Calculated properties

| crystal | symmetry | measured | method | result |
|---|---|---|---|---|
| C14 HfMn2 | - | - | BLYP | spin magnetic moment of Hf 0.02 Bohr magnetons; spin magnetic moment of Mn 1.36 Bohr magnetons |
| zinc-blende InAs | F-43m | bulk modulus = 60 GPa (zincblende) | r²SCANh | bulk modulus 61 GPa |
| MnB4 (manganese tetraboride) | #14 | - | B3LYP | ΔH_f -0.03 eV/atom |
| Ni2ZrSn | #225 | - | r²SCAN+D3 | ΔH_f -0.53 eV/atom |